Calculations on Ga3SiCN3 in Pm with HSE06+D3 yield a net moment of 0.00 μB per atom.

Calculations on Sr7W4O19 in C2/m with hybrid DFT (HSE06) yield a net moment of 0.00 μB per atom.

With DFT (r2SCAN), we obtain for Ir7B3 in P63mc, #186 a net moment of 0.00 μB per atom.

Calculations on Cu2ZnSnTe3Se in P1, #1 with DFT (r2SCAN) yield a net moment of 0.00 μB per atom.